| formula | space group | case | theory | remark | result |
|---|---|---|---|---|---|
| low-cristobalite SiO₂ (101) facet terminated by single silanols at 4.9/nm² | - | O atom (in C3H9O4Si; bonded to C and Si; accepting an H bond from O) of the adsorbed product of the step O-SiHMe(OEt)* + O3 → O-SiMe(OEt)(OOOH)* (earlier: SiHMe(OEt)2 binds at O-H and loses OEt as EtOH), surface coverage 0.61 nm⁻² | r2SCAN on r2SCAN+rVV10 geometries | the product may have lower forms | ground-state q_Bader(O) -1.38 e; O Bader charge (core-hole state, incl. hole charge) -0.79 e; number of electrons gained by the adsorbate on core-hole formation from Bader analysis, which overestimates the charge transfer 0.11 |
| fluorinated monoclinic HfO₂(001) with 7.6 × 10¹⁴ bridging F atoms/cm² | - | surface O atom (bonded to 2 Hf, and to B of the adsorbate; 0.2 Å below the adsorbate-free surface's top heavy atom) beside intact adsorbed BF3, surface coverage 0.95 nm⁻² | r2SCAN on r2SCAN+rVV10 geometries | one of several forms of this termination; the surface is metastable, as it has a lower form | ground-state q_Bader(O) -1.41 e; O Bader charge (core-hole state, incl. hole charge) -0.83 e |
| α-alumina | #167 | defect pair of lanthanum incorporated on the aluminum sublattice and lanthanum incorporated on the aluminum sublattice, charge 0, atom: O with 2 Al at 1.79 to 1.92 Å and 2 La at 2.14 to 2.39 Å, 2.1 Å from the defect | r2SCAN | - | O Bader charge q (ground state) -1.51 e; change in O Bader charge relative to the perfect crystal 0.16 e |